At the PET-OMat-S (machine-learned potential) level, NbMnGa [I4mm] shows a volume of 15 Å³ per atom.
At the r²SCAN level, SnGe6Pb [R3m] shows a volume of 26 Å³ per atom.